| crystal | space group | case | functional | remark | result |
|---|---|---|---|---|---|
| Os | P63/mmc | free-standing 3.01 nm thick (11-20) film, 22 atomic layers, 300 K, current along [0001] | PBEsol on rescaled r2SCAN geometries | not checked against measurements; functionals differ widely on its moments | ballistic conductance normalised to width 39.8 G₀/nm; area-specific ballistic conductance G$_{bal}$/A 1.03 ×10¹⁵ S/m²; area-normalized ballistic conductance relative to bulk 0.711; ratio of electrical conductivity to that of the bulk for a common constant relaxation time 0.489 |
| Mo$_{3}$Si | No. 223 | free-standing (100) slab, 1.16 nm thick,, slab of 9 atomic layers with two Mo/Si-terminated surfaces, conduction at 300 K along the in-plane <100> axis of higher conductivity | r2SCAN | not checked against measurements | ballistic conductance per unit width at E − E$_{F}$ = -0.2 eV 12.1 G₀/nm; ballistic conductance per unit width at E − E$_{F}$ = -0.1 eV 11.7 G₀/nm; ballistic conductance per unit width at E − E$_{F}$ = +0.1 eV 13.0 G₀/nm; ballistic conductance per unit width at E − E$_{F}$ = +0.2 eV 13.0 G₀/nm |
| Ni | No. 225 | free-standing (110) slab, 0.73 nm thick,, 6-layer slab at 300 K, current in the [1-10] direction | r2SCAN on rescaled PBEsol geometries | not checked against measurements | ballistic conductance normalised to width 14.7 G₀/nm; area-specific ballistic conductance G$_{bal}$/A 1.55 ×10¹⁵ S/m²; area-normalized ballistic conductance relative to bulk 0.911; ratio of electrical conductivity to that of the bulk for a common constant relaxation time 0.964; majority-spin fraction of the ballistic conductance 35 % |
| Ta$_{2}$Si | No. 140 | free-standing (100) slab, 1.03 nm thick,, 10 atomic layers, Si-terminated on both sides, T = 300 K, transport along [001] | PBEsol on rescaled r2SCAN geometries | not checked against measurements | ballistic conductance per unit width at E − E$_{F}$ = -0.2 eV 8.13 G₀/nm; ballistic conductance per unit width at E − E$_{F}$ = -0.1 eV 7.72 G₀/nm; ballistic conductance per unit width at E − E$_{F}$ = +0.1 eV 6.98 G₀/nm; ballistic conductance per unit width at E − E$_{F}$ = +0.2 eV 7.35 G₀/nm |
| Al3Sc | Pm-3m | free-standing 3.07 nm thick (111) film, 13 atomic layers, with 3.5 O atoms/nm² adsorbed in an ordered layer on the top face, 300 K, current along [1-21] | RPBE on rescaled r2SCAN geometries | not checked against measurements | ballistic conductance per unit width at E − E$_{F}$ = -0.2 eV 15.1 G₀/nm; ballistic conductance per unit width at E − E$_{F}$ = -0.1 eV 14.5 G₀/nm; ballistic conductance per unit width at E − E$_{F}$ = +0.1 eV 13.7 G₀/nm; ballistic conductance per unit width at E − E$_{F}$ = +0.2 eV 14.0 G₀/nm |
| NbAs | I41md | free-standing 2.95 nm thick (001) film, 20 atomic layers, unlike faces with the top one Nb-terminated, with 8.3 H atoms/nm² adsorbed in an ordered layer on the top face, 300 K, current along the more conductive in-plane <100> axis | PBEsol on rescaled r2SCAN geometries | not checked against measurements; functionals differ widely on its moments | ballistic conductance per unit width at E − E$_{F}$ = -0.2 eV 13.6 G₀/nm; ballistic conductance per unit width at E − E$_{F}$ = -0.1 eV 12.7 G₀/nm; ballistic conductance per unit width at E − E$_{F}$ = +0.1 eV 6.04 G₀/nm; ballistic conductance per unit width at E − E$_{F}$ = +0.2 eV 4.92 G₀/nm |
| CuAl$_{2}$ | No. 140 | free-standing (101) slab, 1.12 nm thick,, atomic layers: 18, termination: Al on Cu (both surfaces), as-cut outer layer spacing: 0.34 Å, adsorbate: N (ordered, top surface), coverage: 4.3 atoms/nm², temperature: 300 K, current direction: [010] | r2SCAN | not checked against measurements; partly reconstructed from the ideal cut | ballistic conductance per unit width at E − E$_{F}$ = -0.2 eV 7.02 G₀/nm; ballistic conductance per unit width at E − E$_{F}$ = -0.1 eV 6.26 G₀/nm; ballistic conductance per unit width at E − E$_{F}$ = +0.1 eV 5.90 G₀/nm; ballistic conductance per unit width at E − E$_{F}$ = +0.2 eV 5.74 G₀/nm |
| NbP | No. 109 | free-standing (100) slab, 0.67 nm thick,, slab of 4 atomic layers, ordered H adlayer (2.6 atoms/nm²) on the top surface, 300 K, transport along [010] | RPBE on rescaled r2SCAN geometries | not checked against measurements | ballistic conductance per unit width at E − E$_{F}$ = -0.2 eV 3.32 G₀/nm; ballistic conductance per unit width at E − E$_{F}$ = -0.1 eV 3.22 G₀/nm; ballistic conductance per unit width at E − E$_{F}$ = +0.1 eV 3.51 G₀/nm; ballistic conductance per unit width at E − E$_{F}$ = +0.2 eV 2.27 G₀/nm |
| PtAl | No. 198 | free-standing (100) slab, 0.73 nm thick,, ordered adsorption of 4.2 Cl atoms per nm² on the upper surface of a film 6 atomic layers thick, both surfaces ending in Al/Pt and cut 0.92 Å above the next Al/Pt layer, current flow at 300 K along the in-plane <100> direction that conducts less | RPBE on rescaled r2SCAN geometries | not checked against measurements | ballistic conductance per unit width at E − E$_{F}$ = -0.2 eV 3.96 G₀/nm; ballistic conductance per unit width at E − E$_{F}$ = -0.1 eV 3.60 G₀/nm; ballistic conductance per unit width at E − E$_{F}$ = +0.1 eV 3.86 G₀/nm; ballistic conductance per unit width at E − E$_{F}$ = +0.2 eV 3.81 G₀/nm |
| Re | P63/mmc | free-standing 3.11 nm thick (10-10) film, 26 atomic layers, both faces Re-terminated and cut 0.80 Å above the next layer, 300 K, current along [0001] | r2SCAN | not checked against measurements | ballistic conductance per unit width at E − E$_{F}$ = -0.2 eV 46.8 G₀/nm; ballistic conductance per unit width at E − E$_{F}$ = -0.1 eV 44.2 G₀/nm; ballistic conductance per unit width at E − E$_{F}$ = +0.1 eV 44.0 G₀/nm; ballistic conductance per unit width at E − E$_{F}$ = +0.2 eV 44.3 G₀/nm |
| Al$_{3}$Hf | No. 139 | free-standing (112) slab, 0.94 nm thick,, D0₂₂ structure, 4 atomic layers, 300 K, current along [11-1] | RPBE on rescaled r2SCAN geometries | not checked against measurements | ballistic conductance normalised to width 4.98 G₀/nm; area-specific ballistic conductance G$_{bal}$/A 0.406 ×10¹⁵ S/m²; area-normalized ballistic conductance relative to bulk 0.856; ratio of electrical conductivity to that of the bulk for a common constant relaxation time 0.496 |
| OsAl | No. 221 | free-standing (110) slab, 1.06 nm thick,, 5-layer slab at 300 K, current in the [1-10] direction | PBEsol on rescaled r2SCAN geometries | not checked against measurements | ballistic conductance normalised to width 12.5 G₀/nm; area-specific ballistic conductance G$_{bal}$/A 0.918 ×10¹⁵ S/m²; area-normalized ballistic conductance relative to bulk 0.670; ratio of electrical conductivity to that of the bulk for a common constant relaxation time 0.504 |
| Ru$_{2}$Al$_{3}$ | No. 139 | free-standing (110) slab, 0.87 nm thick,, 4-layer slab at 300 K, current in the [1-1-1] direction | PBEsol + non-self-consistent spin-orbit coupling on rescaled r2SCAN geometries | not checked against measurements | ballistic conductance normalised to width 4.87 G₀/nm; area-specific ballistic conductance G$_{bal}$/A 0.434 ×10¹⁵ S/m²; area-normalized ballistic conductance relative to bulk 1.37; ratio of electrical conductivity to that of the bulk for a common constant relaxation time 1.01 |
| Cu$_{3}$Al | No. 59 | free-standing (100) slab, 0.84 nm thick,, a shorter than b, 4 atomic layers, 300 K, current along [001] | PBEsol on rescaled r2SCAN geometries | not checked against measurements | ballistic conductance normalised to width 10.0 G₀/nm; area-specific ballistic conductance G$_{bal}$/A 0.930 ×10¹⁵ S/m²; area-normalized ballistic conductance relative to bulk 0.972; ratio of electrical conductivity to that of the bulk for a common constant relaxation time 0.922 |
| OsSi | No. 221 | free-standing (100) slab, 0.73 nm thick,, 5 atomic layers, Si-terminated on both sides, T = 300 K, transport along [011] | PBEsol on rescaled r2SCAN geometries | not checked against measurements; a lower magnetic state may have been missed; functionals differ widely on its moments | ballistic conductance per unit width at E − E$_{F}$ = -0.2 eV 9.79 G₀/nm; ballistic conductance per unit width at E − E$_{F}$ = -0.1 eV 10.1 G₀/nm; ballistic conductance per unit width at E − E$_{F}$ = +0.1 eV 7.70 G₀/nm; ballistic conductance per unit width at E − E$_{F}$ = +0.2 eV 7.74 G₀/nm |
| Pd2Al3 | P-3m1 | free-standing 2.06 nm thick (0001) film, 20 atomic layers, both faces Al-terminated and cut 1.02 Å above the next Pd layer, 300 K, current along [1-100] | RPBE on rescaled r2SCAN geometries | not checked against measurements | ballistic conductance normalised to width 13.9 G₀/nm; area-specific ballistic conductance G$_{bal}$/A 0.516 ×10¹⁵ S/m²; area-normalized ballistic conductance relative to bulk 0.921; ratio of electrical conductivity to that of the bulk for a common constant relaxation time 0.954 |